| crystal | space group | theory | result |
|---|---|---|---|
| Ag2CoPdF6 | P-1 | r2SCAN+U | stiffness coefficient c45 1.7 GPa; stiffness coefficient c46 -5.5 GPa; stiffness coefficient c56 -4.6 GPa |
| Ca8PtN4 | F-43m | r²SCAN | stiffness coefficient c11 61.1 GPa; stiffness coefficient c12 48.8 GPa; stiffness coefficient c44 17.2 GPa |
| Ba4P3 | Pbam | r2SCAN+rVV10 | stiffness coefficient c44 17.9 GPa; stiffness coefficient c55 18.6 GPa; stiffness coefficient c66 19.3 GPa |
| Y3RhPd2InSn2 | Amm2 | r²SCAN | stiffness coefficient c11 119 GPa; stiffness coefficient c12 89.0 GPa; stiffness coefficient c13 89.7 GPa; stiffness coefficient c22 166 GPa; stiffness coefficient c23 65.6 GPa; stiffness coefficient c33 169 GPa |
| YMgZn | Pnma | r²SCAN | stiffness coefficient c11 135 GPa; stiffness coefficient c12 18.8 GPa; stiffness coefficient c13 21.0 GPa; stiffness coefficient c22 103 GPa; stiffness coefficient c23 49.9 GPa; stiffness coefficient c33 100 GPa |
| Cs4PtP2S8 | P-1 | r2SCAN+rVV10 | stiffness coefficient c24 -2.2 GPa; stiffness coefficient c25 1.8 GPa; stiffness coefficient c26 -0.8 GPa; stiffness coefficient c34 -6.3 GPa; stiffness coefficient c35 4.3 GPa; stiffness coefficient c36 0.3 GPa |
| C9H10HoNO9 | P-1 | r2SCAN+rVV10 | stiffness coefficient c44 19.8 GPa; stiffness coefficient c55 11.5 GPa; stiffness coefficient c66 19.7 GPa; stiffness coefficient c14 -2.8 GPa; stiffness coefficient c15 4.1 GPa; stiffness coefficient c16 -3.2 GPa |
| ZrW2O8 | Pmn21 | r²SCAN | stiffness coefficient c11 127 GPa; stiffness coefficient c12 63.7 GPa; stiffness coefficient c13 48.4 GPa; stiffness coefficient c22 93.0 GPa; stiffness coefficient c23 52.8 GPa; stiffness coefficient c33 136 GPa |